Q: What does PET-OMat-S+D3(BJ) (machine-learned potential) give for In6Se5S in #8?
A: The wavenumber of the lowest-lying optical phonon at the Brillouin zone centre (negative if imaginary) is 34.39 cm^-1.

Task: estimate the DFT (PBE) result for a neutral vacancy on the Zn sublattice (next to 1 S and 3 Te) in Zn3SSeTe in #156 (24-site supercell, all Δμ = 0 relative to the elemental phases) (remark: doubtful).
Answer: formation enthalpy 1.86 eV